Computed values

crystal & system & method & remark & quadrupole coupling C_Q of ¹⁷O [MHz] & field-gradient asymmetry η \\
\hline
amorphous InGaZnO4 (cooled at 270 K/ps) & O atom (bonded to 1 In and 2 Ga; 3.28 Å from the defect) at an O vacancy (charge 0; the missing O was bonded to 2 In, 1 Ga and 1 Zn; nearest metals Ga at 1.6 Å, In at 1.9 Å, Zn at 2.0 Å, In at 2.3 Å and In at 3.6 Å) & r²SCAN & such values missed their lab check; a learned potential made the glass & 4.25 & 0.74 \\